Calculated properties

Formula, Space group, System, Theory, Remark, Isotropic ¹¹⁵In hyperfine coupling a [MHz], Axial ¹¹⁵In hyperfine coupling b (A∥ = a + 2b) [MHz]
InGaZnO4 (indium gallium zinc oxide), P2/m, "Os atom occupying a Ga lattice site (Os_Ga), Ga and Zn ordered in rows, charge +2, spin 1/2, about Cs symmetry, nucleus: In with 6 O at 2.15 to 2.28 Å, 3.72 Å from the atom with the most spin", HSE, the isotropic part lacks core polarization, -5.80, -0.11
cubic In2O3, -, "In vacancy (V_In), charge +1, spin 1, on the In site with 6 O at a mean 2.19 Å, about C1 symmetry, nucleus: In with 6 O at 2.07 to 2.29 Å, 2.29 Å from the atom with the most spin", DD-PBE0 on HSE06 geometries, "a lower, rearranged state exists; the state is in doubt; the isotropic part lacks core polarization", -36.1, -0.54